{"formula": "orthorhombic HfTiSi2", "sg": "Pmc21", "xc": "PET-OMAD-S (machine-learned potential)", "E_f [eV per atom]": -0.85}
{"formula": "orthorhombic Zr3WRu2Si3(0 1 0)", "sg": "Amm2", "case": "11.9 Å thick film", "xc": "PBE", "mean nearest-neighbor separation [Å]": 2.576, "height difference between the highest and lowest nuclei in the film [Å]": 10.48, "minimum interatomic distance [Å]": 2.408}
{"formula": "rhombohedral Li2TaNbO6", "sg": "R-3", "xc": "PBEsol", "theoretical max. energy gap near EF [eV]": 2.833, "theoretical energy gap between occupied and unoccupied states [eV]": 2.833}
{"formula": "MgCdSe2", "sg": "P3m1", "case": "(11-20) surface, 8.6 Å film", "xc": "PBE+D3(BJ)", "E_vac − E_CBM [eV]": 4.01}